At the DFT-r2SCAN level, B segregated at the Σ5 (210)[001] symmetric tilt grain boundary in bcc Mo (areal solute density 1/0.89 nm⁻²) (remark: not checked against measurements) shows a segregation energy to the free surface from an interstitial site in bulk molybdenum, solute left where cleavage leaves it (negative if bound) of -2.95 eV.